Computed values

According to r2SCAN, BaRh$_{2}$Ge$_{4}$S$_{6}$ in Pbca has a calculated bandgap of 1.59 eV. At the r²SCAN shifted to the HSE06 gap level, La(SO$_{4}$)(OH) in P2$_{1}$/c shows an E$_{onset}$ (direct absorption, α = 1/μm) of 7.57 eV, a calculated onset energy in excess of the band gap E$_{g}$ of 0.31 eV, an E$_{onset}$ (direct absorption, α = 10/μm) of 7.80 eV, a coefficient of direct absorption for 589 nm light of 0.00 per μm and an ideal PCE at 0.5 μm absorber thickness (direct transitions only) of 0.0 %. At the r²SCAN+U level, NaUO$_{2}$(CO$_{3}$) in Pmn2$_{1}$ shows an a-axis electron effective mass of 24 m0 and a m$_{e}$* along b of 39 m0. At the r2SCAN level, the lanthanum rhodium carbide La$_{2}$Rh$_{5}$C$_{3}$ in P4/mbm shows a CIELAB lightness L* of 76, an a* of 1, a CIE b* of 4 and a CIELAB chroma of 4. According to r2SCAN, the Ba-Ni-Au compound BaNi$_{4}$Au$_{8}$ in I4/mmm has a smallest nickel–nickel separation d$_{min}$ of 2.64 Å, a nearest-neighbour Ni–Au distance of 2.66 Å and a nearest-neighbour Ba–Au distance of 3.13 Å. According to r2SCAN, the Ba-Pd-Cu compound Ba$_{2}$Pd$_{2}$Cu in Immm has a plasma frequency ω$_{p}$ of 3.31 eV, an rms band velocity at the Fermi level of 5.35 ×10⁵ m/s, a product of resistivity and mean free path of 25.7 ×10⁻¹⁶ Ω m², a minimum plasma energy ħω_p of 2.25 eV, a highest plasma frequency ω$_{p}$ in any direction of 3.81 eV and a ρλ product along the best axis of 21.2 ×10⁻¹⁶ Ω m². According to r2SCAN, the Sc-Ti compound ScTi$_{3}$ in Pmm2 has an average Bader charge of Sc of 1.06 e and an average Bader charge of Ti of -0.35 e. According to r²SCAN+rVV10 shifted to the HSE06 gap, the thallium silver scandium bromide TlAgScBr$_{6}$ in C2 has a calculated onset energy in excess of the band gap E$_{g}$ of 0.08 eV, an E$_{onset}$ (direct absorption, α = 10/μm) of 0.79 eV, a coefficient of direct absorption for 589 nm light of 13 per μm and an ideal PCE at 0.5 μm absorber thickness (direct transitions only) of 21.8 %.